Computed values

formula  symmetry  case  method  surface energy per unit area [J/m²]
MnFePdNi  Pmm2  (110) face, 6.4 Å film  PET-OMat-S (machine-learned potential)  1.65